Calculations on In₂Ga₃AsSb₄ [R3m, no. 160] with HSE06 yield a calculated lowest direct bandgap of 0.210 eV.